Simulation summary

BaNi4P2 in R-3m by r2SCAN -> width of the hyperbolic region 0.00 eV, ⟨ε_2^inter⟩ (800–2500 nm) 20
ZrCo2Ga5 in I4/mmm by r2SCAN -> Drude plasma frequency 3.64 eV, rms Fermi velocity ⟨v_F²⟩^(1/2) 4.33 ×10⁵ m/s, ρ_0 × λ 17.8 ×10⁻¹⁶ Ω m², min. plasma freq. 3.01 eV, largest intraband plasma frequency 3.91 eV, resistivity–mean free path product along the best axis 15.4 ×10⁻¹⁶ Ω m²
V3WMo4 in P4/mmm by r2SCAN -> V 3d projected DOS at the Fermi level (states/eV per V atom) 0.51, W 5d projected DOS at the Fermi level (states/eV per W atom) 0.26, Mo 4d projected DOS at the Fermi level (states/eV per Mo atom) 0.39
Sc4MgAg in P4/mmm by r2SCAN (remark: metallic, and in good metals electrons carry most of the heat) -> ratio of bulk modulus to shear modulus 1.91, longitudinal sound velocity 5.18 km s⁻¹, transverse sound velocity 2.88 km s⁻¹, average elastic wave velocity v_m 3.21 km s⁻¹, Debye temperature θ_D 336 K, minimum lattice thermal conductivity κ_min 0.76 W/(m·K)
AgAuCl6 in C2/m by r2SCAN+rVV10 -> cell volume per atom 26.8 Å3/atom
Ti2MnCoRh2Ga2 in P-4m2 by r2SCAN -> site-projected magnetic moment of Ti -0.16 μB, site-projected magnetic moment of Mn 3.48 μB, site-projected magnetic moment of Co -1.60 μB
AgAl3 in Pmmn by r2SCAN -> bulk elastic modulus 99 GPa
Y2TeO6 in P2_1/c by r2SCAN -> non-SOC r2SCAN band gap 4.32 eV
Hg2GeO4 in Fddd by r2SCAN -> 5d orbital population per Hg atom (occupied states) 9.8, centroid of the occupied Hg 5d PDOS (E_VBM = 0) -4.91 eV, 4s orbital population per Ge atom (occupied states) 0.5, centroid of the occupied Ge 4s PDOS (E_VBM = 0) -7.04 eV, 4p orbital population per Ge atom (occupied states) 1.0, centroid of the occupied Ge 4p PDOS (E_VBM = 0) -3.92 eV
BaLa4Se5 in C2/m by r2SCAN+rVV10 -> Drude plasma frequency 3.86 eV, rms Fermi velocity ⟨v_F²⟩^(1/2) 5.70 ×10⁵ m/s, ρ_0 × λ 19.4 ×10⁻¹⁶ Ω m², min. plasma freq. 3.26 eV, largest intraband plasma frequency 4.31 eV, resistivity–mean free path product along the best axis 16.5 ×10⁻¹⁶ Ω m²
NaCrSnF6 in P-31c by r2SCAN+U -> magnitude of m_s(Cr) with SOC 2.42 μB, total spin mag. moment incl. SO coupling 3.00 μB per formula unit
Ti6Au2ON in Fm-3m by r2SCAN -> logarithmic volume derivative of the magnetic moment 1.50, hydrostatic bulk modulus 185 GPa